Compound & Symmetry & Method & Wavelength of the dip in R(λ) [nm] & Reflectivity at the bottom of the spectral dip [%] \\
\hline
Fe7Co2 & P-3m1 & r²SCAN & 410 & 50 \\